* CaScPd2 (#123): r2SCAN meta-GGA energy of formation -0.81 eV/atom
* BiSb(PO4)2 (#6): r2SCAN meta-GGA energy of formation -2.05 eV/atom
* Ni4H3 (#121): r2SCAN meta-GGA energy of formation 0.07 eV/atom
* Hg3SbF6 (#162): r2SCAN+rVV10 energy of formation -1.85 eV/atom
* Na2Cu2ZnTe3 (P63mc): r2SCAN meta-GGA energy of formation -0.57 eV/atom
* Rb2PbF4 (#139): r2SCAN+rVV10 energy of formation -2.71 eV/atom
* Hf7Al6 (#166): r2SCAN meta-GGA energy of formation -0.41 eV/atom
* ordered Cs0.5Rb0.5SnBr3 (#38): r2SCAN+rVV10 energy of formation -1.32 eV/atom
* KReO4(CO2) (#82): r2SCAN meta-GGA energy of formation -1.76 eV/atom
* CuBSeS (#24): r2SCAN meta-GGA energy of formation -0.31 eV/atom
* LiV2ReO9 (#164): r2SCAN meta-GGA energy of formation -2.21 eV/atom
* Li2Al (#63): r2SCAN meta-GGA energy of formation -0.17 eV/atom